formula	symmetry	method	result
YScS3	C2/m	PET-OMAD-S+D3(BJ) (machine-learned potential)	volume per atom 21.1 Å³/atom
Hg₃SSe₂	No. 119	DFT-LDA	computed bandgap energy 0.00 eV